According to LAK on r²SCAN geometries, an O atom (bonded to 2 In, 1 Ga and 1 Zn; 3.61 Å from the defect) at an O vacancy (charge +2; the missing O was bonded to 2 In and 1 Ga; nearest metals In at 2.4 Å, In at 2.5 Å, Ga at 2.9 Å, Ga at 3.0 Å and Zn at 3.1 Å) in low-density non-crystalline InGaZnO4 (mass density 5.53 g/cm³) (remark: such values missed their lab check; a learned potential made the glass) has a ¹⁷O NMR quadrupolar coupling parameter C_Q of 3.01 MHz.